An O atom (bonded to 3 Ga; 2.83 Å from the defect) at interstitial H (charge -1; as a hydroxyl; nearest metals Ga at 2.4 Å, Ga at 2.6 Å, Ga at 2.6 Å, Ga at 2.7 Å and Ga at 2.8 Å) in am-Ga2O3 was studied in LAK on r2SCAN geometries (remark: such values missed their lab check; a learned potential made the glass; metals trap two of the electrons; includes a lasting rearrangement of the glass), where its electric quadrupole coupling constant C_Q of the O-17 nucleus equals 5.82 MHz. An O atom (bonded to 4 In; 3.80 Å from the defect) at interstitial H (charge -1; as H on metal; nearest metals Zn at 1.7 Å, In at 1.8 Å, Ga at 2.8 Å, In at 3.3 Å and In at 3.4 Å) in amorphous mixed oxide of indium, gallium and zinc in the atomic proportions 4:1:1 was studied in DFT (r2SCAN) (remark: such values missed their lab check; a learned potential made the glass; usually not the lowest form at this charge), where its electric quadrupole coupling constant C_Q of the O-17 nucleus equals -2.08 MHz and its EFG tensor asymmetry equals 0.76.